{"formula": "interstitial hydrogen near the interfaces of a Hf0.5Zr0.5O2/SiO2 bilayer dielectric on Si(001)", "case": "d = 0.6 Å into a-SiO2 from the first SiO2/Hf0.5Zr0.5O2 interface (interface 2), 1×O in the +1 state, 1×Hf in the -1 state", "xc": "HSE06", "remark": "one site in one model; its depth differs with its charge; this method missed its lab check; includes rebonding", "total mass-weighted displacement, +1/-1 [amu^½ Å]": 13.0}
{"formula": "hydroxylated monoclinic HfO2(001), with 7.6 bridging OH per nm²", "case": "band of the bend of OH bonded to two Hf and Mo (mixed with the bend of OH bonded to two Hf; the higher in wavenumber of 2 such; one mode per cell) at the reacting site after the step O-H* + MoO2Cl2 → O-MoO2Cl* + HCl, 1.1 nm² cell", "xc": "r²SCAN+rVV10", "remark": "the product may have lower forms", "band composition (share of the assigned motion) [%]": 74}
{"formula": "Mo", "sg": "Im-3m", "case": "cleavage through a sheet of V on Mo sites in the (100) plane, 2.52 V per nm² or 1 per 4 primitive cells of the plane, neutral cell, cut between atomic planes 1.58 Å apart", "xc": "r2SCAN", "remark": "r2SCAN probably overstates the clean faces' magnetism", "tensile stress across the cleavage plane when rigidly opened by 2.2 Å [GPa]": 11.7}
{"formula": "alpha-aluminium oxide", "sg": "R-3c", "case": "substitutional S on the O site, q = +4, S relaxed off-site to a vacancy–interstitial-like geometry, no electron–phonon scattering, defect density 1e20 cm⁻³", "xc": "HSE06 (partly with r²SCAN force constants) + T-matrix and Boltzmann transport", "remark": "the same calculation in r2SCAN missed its lab check on dopants that give free carriers", "mean rate of pure mass-difference scattering of phonons by defects at 2 THz [ns⁻¹]": 0.026, "mean rate of pure mass-difference scattering of phonons by defects at 3 THz [ns⁻¹]": 0.14, "mean rate of pure mass-difference scattering of phonons by defects at 4 THz [ns⁻¹]": 0.50, "mean rate of pure mass-difference scattering of phonons by defects at 6 THz [ns⁻¹]": 3.9, "mean rate of pure mass-difference scattering of phonons by defects at 8 THz [ns⁻¹]": 14, "mean rate of pure mass-difference scattering of phonons by defects at 12 THz [ns⁻¹]": 27}